{"formula": "Nb₄N₃", "sg": "I4/mmm", "case": "B at a vacancy trap on the Nb sublattice, lowest-energy Nb site, B coordinated by 5 Nb", "xc": "RPBE on rescaled r2SCAN geometries", "remark": "not checked against measurements; a site further from the vacancy may bind it more", "binding energy E_b between the vacancy and the B interstitial (zero-point vibrations omitted, positive if binding is favourable) [eV]": -0.07, "trapping energy of interstitial boron at the vacancy (positive if trapping is favourable, including r2SCAN zero-point energy) [eV]": -0.05}